First-principles data

- Ag2InAlTe4 [I-4]: r2SCAN+rVV10 and r2SCAN polaronic hole mass 0.48 m0
- ZnInGaO4 [R3m], V on Zn's site, in the growth that favours it most: r2SCAN with HSE06 band edges (remark: further charges may be stable) formation energy for EF in the middle of the band gap -2.52 eV
- rhombohedral calcium gold phosphide Ca2AuP [R-3m, rhombohedral], recoil-free γ-ray resonance absorption by gold-197: r2SCAN+rVV10 quadrupole splitting ΔEQ of Au -0.54 mm/s, principal EFG component Vzz at the Au site -5.10 ×10²¹ V/m², EFG asymmetry (Au) 0.00
- monoclinic lithium silver neptunium selenide Li3AgNp2Se6 [C2/m, monoclinic], recoil-free γ-ray resonance absorption by neptunium-237: r²SCAN Np isomer shift relative to NpAl2 0.00 mm/s
- cubic GeSiV6 [Pm-3, cubic]: r²SCAN spin-wave stiffness constant D 657 meV Å², exchange stiffness 3.5 pJ/m
- Ba4RhP [C2/m]: r2SCAN+rVV10 E_hull 44 meV per atom, cohesive energy per atom 3.64 eV/atom, Fermi-level density of states 0.18 per eV per atom, bare electronic specific heat coefficient γ 2.52 mJ/(mol K²), mass per unit volume 4.13 g/cm³
- Ca2Ir2Ga [C2/c]: r²SCAN principal EFG component Vzz at the Ir site -29.0 ×10²¹ V/m², EFG asymmetry (Ir) 0.39
- monoclinic calcium niobium oxide Ca4Nb2O9 [P2_1/c, monoclinic], interstitial calcium, in the growth that favours it most: r2SCAN with HSE06 band edges (remark: further charges may be stable) formation energy for EF in the middle of the band gap 1.08 eV
- Ca2IrPtN [P4/mmm], 193Ir Mössbauer spectrum: r²SCAN quadrupole splitting ΔEQ of Ir -9.01 mm/s, principal EFG component Vzz at the Ir site -58.4 ×10²¹ V/m², EFG asymmetry (Ir) 0.00
- tetragonal ScIr4Ga3 intermetallic [P4/mmm, tetragonal]: r²SCAN principal EFG component Vzz at the Ir site 9.91 ×10²¹ V/m², EFG asymmetry (Ir) 0.29
- Fe2Pd6Zn [Fmmm]: r2SCAN with spin–orbit coupling MCA constant 0.47 MJ/m³, MCA energy 0.19 meV per magnetic atom
- La2Co2In [Immm]: r²SCAN Néel temperature 132 K
- RbCaHgBr5 [C2/c]: r2SCAN+rVV10 principal EFG component Vzz at the Hg site -10.7 ×10²¹ V/m², EFG asymmetry (Hg) 0.23, magnitude of the Hg quadrupole coupling constant 100 MHz, highest zero-field quadrupole resonance frequency of the Hg nuclei 50.6 MHz
- rhombohedral As3CsO12Zr2 [R-3c, rhombohedral], at 300 K: r²SCAN heat-carrier mean free path (median) 3.9 nm, median relaxation time τ of the heat carriers 1.9 ps
- triclinic potassium lithium niobium oxide KLi4NbO5 [P-1, triclinic], substitutional tungsten impurity at the niobium site: r2SCAN with HSE06 band edges no-phonon line energy for hole trapping by the defect in charge state 0 4.17 eV, reorganization energy for hole capture by the q = 0 defect 1.11 eV, mean phonon energy ħω for hole capture at q = 0 83 meV, emission maximum assuming radiative hole capture by a center of charge 0 3.06 eV, PL FWHM (300 K, hole capture, initial charge 0) 0.75 eV
- rhombohedral bismuth indium selenide BiInSe3 [R3m, rhombohedral], substitutional tin impurity at the bismuth site: DD-RSH-CAM (1+/1-) charge transition level above the VBM 0.60 eV, (1+/1-) charge transition level below the CBM 0.64 eV
- triclinic AgFO4Tc [P-1, triclinic]: HSE calculated bandgap energy 1.9 eV
- rhombohedral LaAlO3 [R-3c], Mg on Al's site next to Si on Al's site: PBE0 (remark: a level of Mg_Al–Si_Al may be missing) (2+/1+) charge transition level above the VBM 0.49 eV, (1+/0) charge transition level above the VBM 0.57 eV
- Mo3W on top of amorphous SiO2: r²SCAN (remark: a learned potential made the glass) unrelaxed work of adhesion 1.581 J m⁻²
- tetragonal CrNi15Zn4 intermetallic [P4/mmm, tetragonal]: r2SCAN with spin–orbit coupling MCA constant 0.0004 MJ/m³, MCA energy 0.00 meV per magnetic atom
- La2Sn5 on Ge(001): r2SCAN with HSE06 band edges (remark: this method failed its lab check) Ec − EF at the interface 0.38 eV, EF − Ev at the interface 0.28 eV
- Zn2Cr3O8 [P63mc]: r2SCAN with spin–orbit coupling MCA constant -0.031 MJ/m³, MCA energy -0.0087 meV per magnetic atom
- Li4Ca2MgSi2N6 [C2/m], Eu on Ca's site, in the growth that favours it most: r2SCAN with HSE06 band edges energy of formation for net charge +2 with the electron chemical potential at the VBM -0.98 eV, energy of formation for net charge 0 with the electron chemical potential at the VBM 0.65 eV
- monoclinic Ba2PtZn2 intermetallic [C2/m, monoclinic]: r²SCAN principal EFG component Vzz at the Pt site 20.9 ×10²¹ V/m², EFG asymmetry (Pt) 0.55